At the r2SCAN+rVV10 level, a C atom (in C4F5; bonded to 2 F and C, and to Ru of the surface) of reacted hexafluorobutadiene (split into F (on Ru) and C4F5 (on O and Ru)) on Ru(0001)-(2×2) with 0.25 ML of O in hcp sites (surface concentration Γ = 0.99 nm⁻²) (remark: other products may be lower) shows a shortest C–F bond length of 1.36 angstrom, a maximum C–F bond length of 1.45 angstrom, a C–C bond length of 1.50 angstrom, a C–Ru(surf) bond length of 2.08 angstrom and a z coordinate relative to the highest non-hydrogen atom of the slab without adsorbate of 0.8 angstrom.
At the r2SCAN+rVV10 level, a C atom (in C4F5; bonded to 2 F and C, and to Si of the surface; one of 2 alike) of reacted hexafluorobutadiene (split into C4F5 (on Co and Si) and F (on Si)) on clean CoSi2(111) with the surface stacking sequence Si/Co/Si (surface concentration Γ = 0.91 nm⁻²) (remark: other products may be lower) shows a shortest C–F bond length of 1.36 angstrom, a maximum C–F bond length of 1.38 angstrom, a C–C bond length of 1.48 angstrom, a C–Si(surf) bond length of 1.95 angstrom and a z coordinate relative to the highest non-hydrogen atom of the slab without adsorbate of 1.9 angstrom.